First-principles data

* Ta₂WN₃ (#189): MACE-MPA-0 (machine-learned potential) single-crystal elastic constant C44 89.70 GPa, Voigt-Reuss-Hill Poisson ratio ν_VRH 0.399, polycrystalline longitudinal sound velocity 5.534 km/s, aggregate shear-wave velocity V_S 2.270 km/s, Debye temperature from elastic constants 344.2 K
* L21 ScCu₂Ga: DFT (PBEsol) single-crystal elastic constant C44 64.92 GPa, Voigt-Reuss-Hill Poisson ratio ν_VRH 0.339, polycrystalline longitudinal sound velocity 5.012 km/s, aggregate shear-wave velocity V_S 2.476 km/s, Debye temperature from elastic constants 341.7 K
* PbFBr (P4/nmm): PET-OMAD-S (machine-learned potential) single-crystal elastic constant C44 18.50 GPa, Voigt-Reuss-Hill Poisson ratio ν_VRH 0.329, polycrystalline longitudinal sound velocity 2.884 km/s, aggregate shear-wave velocity V_S 1.457 km/s, Debye temperature from elastic constants 174.3 K
* TiTaWC₃ (#107): PET-OMat-S (machine-learned potential) single-crystal elastic constant C44 143.9 GPa, Voigt-Reuss-Hill Poisson ratio ν_VRH 0.264, polycrystalline longitudinal sound velocity 6.882 km/s, aggregate shear-wave velocity V_S 3.896 km/s, Debye temperature from elastic constants 586.1 K